r2SCAN+D4 run on P3O4F5 (Cm) finished: calculated band gap E_g = 5.50 eV
r2SCAN+rVV10 run on Hf5Sn2Te4S8 (C2/m) finished: formation energy = -1.31 eV per atom